First-principles data

[r²SCAN+U] BaPbCr2O5 (P-1): calculated density = 6.50 g/cm³, E_compound − E_competing phases = 26 meV per atom
[r2SCAN meta-GGA] Ca4SnO5 (C2/m): calculated density = 3.94 g/cm³, E_compound − E_competing phases = 67 meV per atom, cohesive energy Ec = 5.40 eV/atom, Fermi-level density of states = 0.03 per eV per atom
[PBEsol+DMFT at 600 K with a fixed double counting] FeRhBe2 (Fm-3m), double counting: fixed, bands: pbesol, kelvin: 600: magnetic-ion contribution to the states at the poorer edge of the DMFT gap (0 if there is no gap or a wide band sets it) = 0.00 %
[r²SCAN+rVV10] InNbF8 (P4/mmm): calculated density = 4.65 g/cm³, E_compound − E_competing phases = 187 meV per atom, cohesive energy Ec = 4.62 eV/atom
[r2SCAN meta-GGA] Sr2CaH6 (P21/c): formation energy per atom = -0.65 eV/atom
[r2SCAN meta-GGA] Fe9BeAl17 (I4mm): net spin moment = 0.00 μB/atom
[r²SCAN+U] Sr4Ni2O7 (C2/m): calculated density = 5.38 g/cm³, E_compound − E_competing phases = 12 meV per atom, Fermi-level density of states = 0.07 per eV per atom
[r2SCAN meta-GGA] Fe2In2Th4AsPO10 (P4mm): largest site-resolved magnetic moment = 2.55 μ_B, spontaneous magnetization = 0.00 T, absolute value of the spin polarization at EF = 0.00 %, energy advantage of parallel spin alignment over the best alternative arrangement = -212 meV per magnetic atom